First-principles data

hydroxylated α-cristobalite SiO<sub>2</sub>(101) (single silanols, 4.9 OH/nm²), band of the O-H stretch of hydrogen-bonded OH bonded to Si (one mode per cell) at the reacting site before the step O-MoOCl3* + H → O-MoOCl2* + HCl (earlier: MoOCl4 binds at O-H and loses Cl as HCl), computational cell 1.6 nm² in area / r2SCAN+rVV10 (remark: such values missed their lab check in r2SCAN+rVV10; rough for a hydrogen-bonded group) / anharmonic frequency (Morse estimate): 3460 cm^-1